First-principles data

| Crystal | Case | Method | Remark | Result |
|---|---|---|---|---|
| reaction Ir(C2H4)2(Cp)* → Ir(C2H4)(Cp)* + C2H4* on Ir(111) precovered with 3.7 NH per nm² | 1.61 nm² cell | r²SCAN+rVV10//rev-vdW-DF2 | the same calculation in rev-vdW-DF2 missed its lab check on clean surfaces' barriers; the layer has a lower arrangement that the search missed; the search may have missed a lower arrangement of the layer; a lower path, on which other bonds change too, may exist; DFT didn't follow the whole path | forward activation barrier from the adsorbed reactant 1.83 eV; apparent activation barrier, referenced to the gas-phase reactant 0.68 eV |
| reaction NiCp(NO)* → Ni(NO)* + (Cp)* on Ni/Si-terminated NiSi(111) precovered with 1.9 (Cp) per nm² | 1.54 nm² cell | optB88-vdW//rev-vdW-DF2 | the same calculation in rev-vdW-DF2 missed its lab check on clean surfaces' barriers; the surface itself rearranges; only an estimate, as no saddle converged | forward activation barrier from the adsorbed reactant 1.37 eV; apparent activation barrier, referenced to the gas-phase reactant -1.42 eV |
| cyclo[CH(SiCl₂)CHCHCHCH]* → cyclo[CH(SiCl)CHCHCHCH]* + Cl* over Si-terminated C49-TiSi₂(021) in the a < c < b axis setting | - | RPBE//rev-vdW-DF2 | - | forward activation barrier from the adsorbed reactant 0.39 eV |
| SiFI* → SiI* + F* on the Mo/Si-terminated (110) surface of tetragonal MoSi₂ | - | optB88-vdW//rev-vdW-DF2 | the same calculation in rev-vdW-DF2 missed its lab check; only an estimate, as no saddle converged | forward activation barrier from the adsorbed reactant 0.98 eV |
| the reaction AlCl3* → AlCl2* + Cl* on Al-terminated Al3Ti(110) precovered with 8.6 CH3 per nm² | 1.4 nm² cell | rev-vdW-DF2 | this method missed its lab check on clean surfaces' barriers; the surface itself rearranges; the layer rearranges into a lower form than its reference; an adsorbed state may be short-lived; the layer has a lower arrangement that the search missed; the barrier may be far too high, as the path may not begin at the reactant's lowest pose; counts from the reactant's rearranged layer; the top may be too high, as its layer is in a higher form than the reactant's; the layer is metastable; only an estimate, as no saddle converged | forward activation barrier from the adsorbed reactant 1.96 eV |
| Ta(CH₃O)₂(NH₂)* dissociation into Ta(CH₃O)(NH₂)* + CH₃O* on the nitrogen-terminated (10-11) surface of ε-TaN | - | r²SCAN+rVV10//rev-vdW-DF2 | the same calculation in rev-vdW-DF2 missed its lab check | forward activation barrier from the adsorbed reactant 0.53 eV |
| CH₄* scission to CH₃* + H* on Si-terminated NiSi₂ (111) precovered by 5.2 CH₃ nm⁻² | 1.15 nm² cell | optB88-vdW//rev-vdW-DF2 | the same calculation in rev-vdW-DF2 missed its lab check on clean surfaces' barriers | forward activation barrier from the adsorbed reactant 1.83 eV; activation energy of the reverse reaction from the separately adsorbed products 1.90 eV; apparent activation barrier, referenced to the gas-phase reactant 1.62 eV; difference in gas-referenced transition-state energy between the covered and clean surfaces (covered − clean) 0.06 eV |
| reaction BH₃* → BH₂* + H* on Rh(111) precovered with 1.3 hfac per nm² | 1.57 nm² cell, hfac: hexafluoroacetylacetonate | r²SCAN+rVV10//rev-vdW-DF2 | the same calculation in rev-vdW-DF2 missed its lab check on clean surfaces' barriers; the slab's lower magnetic state isn't used | forward activation barrier from the adsorbed reactant 0.15 eV; activation energy of the reverse reaction from the separately adsorbed products 0.20 eV |
| the reaction N2H4* → NH2NH* + H* on Ru(10-15) precovered with 2.4 Me-amd per nm² | 1.69 nm² cell, Me-amd: N,N'-dimethylacetamidinate | rev-vdW-DF2 | this method missed its lab check on clean surfaces' barriers; the barrier may be too high, as the path starts above the reactants' lowest state | forward activation barrier from the adsorbed reactant 0.81 eV; activation energy of the reverse reaction from the separately adsorbed products 1.13 eV |
| the reaction SiH3Cl* → SiH2Cl* + H* on Si-terminated PtSi(011) (axes b < a < c) precovered with 4.4 PF3 per nm² | 1.58 nm² cell | optB88-vdW//rev-vdW-DF2 | the same calculation in rev-vdW-DF2 missed its lab check on clean surfaces' barriers; the layer rearranges into a lower form than its reference; the layer has a lower arrangement that the search missed; counts from the reactant's rearranged layer; the search may have missed a lower arrangement of the layer | forward activation barrier from the adsorbed reactant 0.17 eV |
| Rh(CH₂CHCH₂)(CH₂CHCH)(ads) → Rh(CH₂CHCH₂)(ads) + CH₂CHCH(ads) on RhAl(110) (Al/Rh termination, Al precoverage 11.9 nm⁻²) | 1.01 nm² cell | optB88-vdW//rev-vdW-DF2 | the same calculation in rev-vdW-DF2 missed its lab check on clean surfaces' barriers; DFT didn't follow the whole path | forward activation barrier from the adsorbed reactant 0.30 eV; activation energy of the reverse reaction from the separately adsorbed products 1.58 eV |
| reaction Al(acac)Cl2* → Al(acac)Cl* + Cl* on Al/Cu-terminated η2-CuAl(001) (axes b < c < a) | acac: acetylacetonate | rev-vdW-DF2 | this method missed its lab check; the saddle has no imaginary mode on a rigid slab | forward activation barrier from the adsorbed reactant 0.03 eV; apparent activation barrier, referenced to the gas-phase reactant -2.35 eV |
| dissociation of adsorbed HCOOH into adsorbed HCOO and H on F-precovered Mo(321) (10.8 F atoms per nm²) | 1.11 nm² cell | optB88-vdW//rev-vdW-DF2 | the same calculation in rev-vdW-DF2 missed its lab check on clean surfaces' barriers | forward activation barrier from the adsorbed reactant 0.76 eV; activation energy of the reverse reaction from the separately adsorbed products 1.28 eV; difference in gas-referenced transition-state energy between the covered and clean surfaces (covered − clean) 1.11 eV |
| Hf(NH₃)I₄(a) → Hf(NH₂)I₄(a) + H(a) on HfN(100)-Hf/N | - | r²SCAN+rVV10//rev-vdW-DF2 | the same calculation in rev-vdW-DF2 missed its lab check; a much lower path may exist | forward activation barrier from the adsorbed reactant 1.81 eV |
| SiH₂I₂* → SiH₂I* + I* on CoSi₂(111), Si-terminated, 0.7 iPr-DAD nm⁻² precoverage | 1.49 nm² cell, iPr-dad: 1,4-diisopropyl-1,4-diazabutadiene | optB88-vdW//rev-vdW-DF2 | the same calculation in rev-vdW-DF2 missed its lab check on clean surfaces' barriers; DFT didn't follow the whole path | forward activation barrier from the adsorbed reactant 0.61 eV; activation energy of the reverse reaction from the separately adsorbed products 1.90 eV; apparent activation barrier, referenced to the gas-phase reactant -0.20 eV |
| C2 dissociation (C2* → 2 C*) on the Al termination of NiAl(100) | - | optB88-vdW//rev-vdW-DF2 | the same calculation in rev-vdW-DF2 missed its lab check; the saddle has no imaginary mode on a rigid slab | forward activation barrier from the adsorbed reactant 2.14 eV |
| the reaction SiH2I2* → SiHI2* + H* on Ru/Si-terminated CsCl-type RuSi(110) precovered with 7.2 Cl per nm² | 0.97 nm² cell | r²SCAN+rVV10//rev-vdW-DF2 | the same calculation in rev-vdW-DF2 missed its lab check on clean surfaces' barriers; the layer rearranges into a higher form than its reference, and a lower one may exist; an adsorbed state may be short-lived; the surface itself rearranges | forward activation barrier from the adsorbed reactant 1.02 eV |
| reaction Cu(hfac)(cod)* → Cu(CF3C(O)CC(CF3)O)(cod)* + H* on Al-terminated θ-CuAl2(001) precovered with 1.6 hfac per nm² | 1.83 nm² cell, cod: 1,5-cyclooctadiene, hfac: hexafluoroacetylacetonate | optB88-vdW//rev-vdW-DF2 | the same calculation in rev-vdW-DF2 missed its lab check on clean surfaces' barriers; the surface itself rearranges; the layer rearranges into a higher form than its reference, and a lower one may exist; an adsorbed state may be short-lived; it may split as it lands | forward activation barrier from the adsorbed reactant 2.25 eV |
| elementary step SiCH₃* → CH₃* + Si* over the Ti₅Si₃(0001) facet terminated by both silicon and titanium | - | r²SCAN+rVV10//rev-vdW-DF2 | the same calculation in rev-vdW-DF2 missed its lab check; run without spin, with rev-vdW-DF2's change with spin added; the program warned about an electronic state; the barrier may be too low, as DFT didn't follow the whole path | forward activation barrier from the adsorbed reactant 1.15 eV |
| the reaction AlH(CH3)2* → Al(CH3)2* + H* on Al-terminated RuAl(100) precovered with 5.6 Cl per nm² | 1.07 nm² cell | RPBE//rev-vdW-DF2 | the barrier may be too high, as the path starts above the reactants' lowest state; the search may have missed a lower arrangement of the layer | forward activation barrier from the adsorbed reactant 0.83 eV; activation energy of the reverse reaction from the separately adsorbed products 0.96 eV; apparent activation barrier, referenced to the gas-phase reactant -0.19 eV; difference in gas-referenced transition-state energy between the covered and clean surfaces (covered − clean) 0.10 eV |
| reaction AlCl* → Al* + Cl* on Al-terminated D023-ZrAl3(110) | - | optB88-vdW//rev-vdW-DF2 | the same calculation in rev-vdW-DF2 missed its lab check | forward activation barrier from the adsorbed reactant 0.27 eV; apparent activation barrier, referenced to the gas-phase reactant -1.50 eV |
| splitting of surface-bound AlH₃(N(CH₃)₃) into surface-bound AlH₃ and N(CH₃)₃ fragments on the Al-terminated (10-11) face of Ni₂Al₃ | - | r²SCAN+rVV10//rev-vdW-DF2 | the same calculation in rev-vdW-DF2 missed its lab check; the barrier may be too low, as DFT didn't follow the whole path | forward activation barrier from the adsorbed reactant 1.18 eV; apparent activation barrier, referenced to the gas-phase reactant -1.23 eV |
| reaction HF* → F* + H* on Al/Ir-terminated IrAl(110) precovered with 11.7 F per nm² | 1.02 nm² cell | r²SCAN+rVV10//rev-vdW-DF2 | the same calculation in rev-vdW-DF2 missed its lab check on clean surfaces' barriers; the surface itself rearranges; the layer rearranges into a lower form than its reference; the layer has a lower arrangement that the search missed; counts from the reactant's rearranged layer; the top may be too high, as its layer is in a higher form than the reactant's; may include a further rebuilding of the surface | forward activation barrier from the adsorbed reactant 0.52 eV |
| the reaction SiH2Cl2* → SiHCl2* + H* on Si-terminated tetragonal WSi2(112) precovered with 8.0 Cl per nm² | 1.24 nm² cell | r²SCAN+rVV10//rev-vdW-DF2 | the same calculation in rev-vdW-DF2 missed its lab check on clean surfaces' barriers; the surface itself rearranges; the layer rearranges into a lower form than its reference; the layer has a lower arrangement that the search missed; counts from the reactant's rearranged layer; the top may be too high, as its layer is in a higher form than the reactant's; may include a further rebuilding of the surface | forward activation barrier from the adsorbed reactant 2.34 eV |